First-principles data

HSE06 on r²SCAN+rVV10 geometries gives polar orthorhombic (Pca21) Hf0.5Zr0.5O2 with Gd on 6.25% of the cation sites and compensating vacancies on 1.56% of the O sites (clamped to the polar phase's (111) plane at -2% biaxial strain, in its own lowest orientation, one quasi-random Hf15Zr15Gd2O63 cell) (remark: not checked against measurements; 4f levels left out) a theoretical electronic band gap (counting any defect levels) of 4.85 eV. scalar-relativistic MP2 predicts that a pair of neutral Ru and Te atoms in vacuum (head-on impact, CM-frame energies, lowest electronic state obtained) (remark: not checked against measurements) has a r_min(E = 1 eV) of 1.878 Å, a r_min(E = 3 eV) of 1.806 Å, a r_min(E = 30 eV) of 1.475 Å and a r_min(E = 100 eV) of 1.221 Å. scalar-relativistic Hartree-Fock gives an isolated pair of neutral S and K atoms (lowest electronic state found, relative to the separate atoms) (remark: not checked against measurements) an interaction energy at a separation of 1 Å of 88.15 eV, an interaction energy at a separation of 1.1 Å of 57.36 eV, an interaction energy at a separation of 1.2 Å of 38.13 eV, an interaction energy at a separation of 1.3 Å of 26.10 eV, an interaction energy at a separation of 1.4 Å of 18.51 eV and an interaction energy at a separation of 1.5 Å of 13.61 eV. PBE0-D3(BJ)//ωB97X-D3(BJ) gives gaseous WCp (name: (cyclopentadienyl)tungsten) (remark: the doublet is spin-contaminated, so the true gap may differ much; a ground state's spin is unsure; a structure keeps a stray imaginary mode) a doublet–quartet electronic energy gap (ED − EQ) of 0.34 eV. harmonic transition-state theory on RPBE//rev-vdW-DF2 gives the reaction N2* → 2 N* on Al-terminated θ-CuAl2(001) a log10 of the reverse reaction rate per site in s⁻¹ at unit coverages and 300 °C of -15.9 and a common logarithm of the reaction probability per molecule striking the surface from the gas at 300 °C of -12.9. LAK on r²SCAN geometries gives an O atom (bonded to 3 In and 1 Zn; 3.10 Å from the defect) at interstitial H (charge -1; as H on metal; nearest metals In at 1.8 Å, Ga at 2.4 Å, In at 2.6 Å, In at 3.2 Å and Zn at 3.4 Å) in amorphous In-Ga-Zn-O (In:Ga:Zn = 2:1:1) (remark: such values missed their lab check; a learned potential made the glass; usually not the lowest form at this charge; includes a lasting rearrangement of the glass) a ¹⁷O quadrupole coupling constant (C_Q) of 2.72 MHz. DFT (r2SCAN) gives an isolated Cu adatom on an (110)-oriented fcc Cu surface (ideal bulk-truncated surface) (remark: this method missed its lab check) a migration barrier parallel to [-110] of 0.30 eV, an E_act for diffusion along [-110] (formation energy + hopping barrier) of 0.70 eV, a hopping barrier across [-110] of 0.35 eV and an E_f + Em for diffusion perpendicular to [-110] of 0.75 eV. TASK on r²SCAN geometries predicts that SnO2 (P42/mnm) with Mo on 3.12% of the Sn sites (8.6×10²⁰ cm⁻³) (periodic array of neutral dopants, at the undoped r2SCAN lattice, no spin-orbit coupling) (remark: not checked against measurements) has a mean energy of the majority-spin Mo d level in the conduction band (above the valence band edge) of 3.05 eV, a bottom of the majority-spin Mo d level in the conduction band (above the valence band edge) of 3.04 eV, a top of the majority-spin Mo d level in the conduction band (above the valence band edge) of 3.05 eV, a filling of the majority-spin Mo d level in the conduction band of 0.0 % and a share on Mo of the majority-spin Mo d level in the conduction band of 77 %. HSE06//r²SCAN+rVV10 predicts that the removal of one surface atom as InH(g) on clean InP(110) surface after uptake of 8.2 H atoms/nm² (1.47 nm² surface cell) (remark: not checked against measurements; an upper bound) has a lowest removal energy found among the sites, with any ligands supplied by the surface of 3.92 eV. LAK gives YNi2B2C [I4/mmm] (r2SCAN structure) a mean Fermi velocity vF of 4.47 ×10⁵ m/s. LDA on r²SCAN+rVV10 geometries gives a zero-bias (short-circuit) capacitor with W(110) contacts on both faces of a P42/nmc Hf0.5Zr0.5O2(100) layer (8 cation planes thick, ordered alloy, clamped to the polar phase's lattice, pseudocubic indices, fourfold axis in the plane along the polar phase's long axis, bcc W strained to fit the film, abrupt single-domain model) (remark: the same calculation in HSE06 missed its lab check) a (φn,top + φn,bottom)/2 of 0.86 eV and a ΦBp (mean of top and bottom interfaces) of 3.34 eV. r²SCAN ΔSCF on r²SCAN+rVV10 geometries predicts that a Si atom (in C4H13N2Si; bonded to H and 2 N, and to N of the surface) of reacted SiH(NMe2)3 (split into C4H13N2Si (on Al and N) and C2H6N (on Al)) on pristine AlN(10-10) (adsorption density 1.08 nm⁻²) (remark: not checked against measurements; other products may be lower) has a core-level Si 2p3/2 binding-energy shift (relative to Si bonded to H and 3 N in gaseous SiH(NMe2)3) of 0.21 eV, an initial-state part of the Si 2p3/2 shift (relative to Si bonded to H and 3 N in gaseous SiH(NMe2)3) of 1.53 eV and a final-state (screening) part of the Si 2p3/2 shift (relative to Si bonded to H and 3 N in gaseous SiH(NMe2)3) of -1.32 eV. ωB97X-D3(BJ) predicts that gaseous AlHMe⁺ (singlet, cation of: hydrido(methyl)aluminium) has a ZPVE of 1.142 eV, a lowest harmonic wavenumber ν̃_min of 375 1/cm and a highest harmonic frequency of 3148 1/cm. rev-vdW-DF2 gives SiHF3(ads) on Ti5Si3(0001) with Si/Ti termination (remark: the program warned about an electronic state) an adsorption-induced change in zero-point energy of -0.02 eV, a sum of net atomic Bader charges over the adsorbate of -1.12 e, a work function change upon adsorption at one adsorbate per 1.44 nm² of 0.48 eV and an ω_max of the adsorbate (harmonic) of 1457 1/cm. r²SCAN with semicore states predicts that an In atom (bonded to 5 O at 2.07 to 2.30 Å) in amorphous In2O3 (defect-free, quenched sample 3) (remark: such values missed their lab check, which had only other elements; a learned potential made the glass; the sign means little, as η is near 1) has a quadrupole coupling constant C_Q of ¹¹⁵In of -249 MHz. ωB97M-V//r²SCAN+rVV10 gives the reaction O-Zr(NMe2)3* → O-ZrH(NMe2)2* + MeN=CH2 (β-hydride elimination; following O-H* + Zr(NMe2)4 → O-Zr(NMe2)3* + HNMe2; the grafted Zr is bonded to one O and one OH of the surface) on α-cristobalite SiO2(101) with 4.9 single silanols per nm² (1.63 nm² cell) (remark: not checked against measurements) a forward reaction barrier, Ea,fwd of 1.68 eV, an Ea,rev (from adsorbed products) of 0.43 eV and a ΔE‡_overall, largest rise from any state to a subsequent one, desorption step included of 2.31 eV. optB88-vdW//rev-vdW-DF2 predicts that Ru(CH3NC(CH3)NCH2) adsorbed on Al-terminated RuAl(100) (remark: the same calculation in rev-vdW-DF2 missed its lab check) has a formation energy (reference phases: Ru(s), CH4(g), NH3(g), H2(g)) of 3.86 eV. ωB97M-V//ωB97X-D3(BJ) predicts that the gas-phase ligand exchange MoF6 + AlI3 → MoF5I + AlFI2 (remark: not checked against measurements) has a heat of reaction ΔH at 298 K of 15.4 kJ/mol, a ΔGr at 1 bar and 100 °C of 4.7 kJ/mol, a ΔGr at 1 bar and 200 °C of 1.8 kJ/mol, a ΔGr at 1 bar and 300 °C of -1.1 kJ/mol and a ΔGr at 1 bar and 400 °C of -4.1 kJ/mol. r²SCAN+rVV10 predicts that initially clean wurtzite ZnO (10-10) with 4.5 O per nm² replaced by Br at 2 Br per O (1.34 nm² surface cell) (remark: a rebuilt layer, which a real surface needn't reach; from a provisional projection) has an average Zn-O back-bond ICOHP before surface modification (bonds that stay intact, surface Zn that receives 1 added Br) of -2.19 eV and a bond-averaged ICOHP for intact back bonds from surface Zn with 1 added Br to neighboring O, after modification of -2.10 eV. RPBE on rescaled r²SCAN geometries predicts that an unsupported 3.13-nm-thick nanosheet with (100) faces, made of AlRh [#221] (conduction along [010] at 300 K, 21 layers of atoms, each face ending in aluminum) (remark: not checked against measurements) has a ballistic conductance per unit width of 22.3 G₀/nm, a ballistic conductance normalised to cross-sectional area of 0.545 ×10¹⁵ S/m², a ratio of ballistic conductance per cross-sectional area to that of the bulk of 1.14, a fraction of bulk conductivity at the same constant scattering time of 0.921 and a percentage of ballistic conductance from the spin channel that dominates transport of 50 %. r²SCAN+rVV10 gives a 3-atom Rh cluster adsorbed on F-passivated Si(100)-2×1, one F bonded to every dimer atom (lowest-energy isomer located, incl. any surface reaction) (remark: may include a change of the surface itself; an atom lies within the surface; it reacts with the surface, and a lower structure may well be missing) a smallest Rh-Rh separation within the cluster of 2.73 Å, a shortest adsorbate–Si(surface) distance of 2.22 Å, an overall charge state of the cluster from Bader charge analysis of -3.15 e, a net spin magnetisation of the cluster by Hirshfeld partitioning of 0.4 μB and a cluster–support adhesion energy, E_adh (gas-phase cluster fixed in the adsorbed geometry as reference, positive for binding) of 12.90 eV. HSE06 (partly with r²SCAN force constants) + T-matrix and Boltzmann transport predicts that H on the N site (HN) in β-N4Si3 [#176] (2c (on the threefold axis) N site, neutral, H relaxed off the site, 1e20 defects/cm³, 300 K, relaxation-time approximation) (remark: the same calculation in r2SCAN missed its lab check; this method makes the pure crystal's conductivity far too high; rough, as an atom is too loosely held to be harmonic) has a frequency up to which the spectral thermal conductivity integrates to 50% of κ_lat of 3.4 THz and a phonon MFP Λ at κ_cum/κL = 50% of 200 nm. DFT (r2SCAN) gives a Ga atom (bonded to 5 O; 2.70 Å from the defect) at interstitial H (charge -1; as a hydroxyl; nearest metals Ga at 2.5 Å, Ga at 2.5 Å, Ga at 2.6 Å, Ga at 2.7 Å and Ga at 2.7 Å) in amorphous Ga2O3 (remark: not checked against measurements; a learned potential made the glass; metals trap two of the electrons, and in HSE06 such forms are almost never as stable as charge +1; includes a lasting rearrangement of the glass; without the cell's charged background, about 0.2 eV higher per unit of positive charge; with the core hole its sign may differ) an initial-state chemical shift of the Ga 1s binding energy from its mean in the defect-free film of 0.04 eV and a change in the atom's initial-state Ga 1s binding energy on introducing the defect of 0.11 eV. rev-vdW-DF2 predicts that Si2Cl6/Ru(0001), clean surface (molecular adsorption, coverage 0.99 nm⁻²) (remark: at best metastable, as a reacted form is lower in r2SCAN+rVV10) has a length of the shortest adsorbate-to-surface Cl-Ru bond of 2.61 Å.